Calculated properties

## Be6As3P in P42/nmc
r2SCAN results
heat of formation: -0.2 eV/atom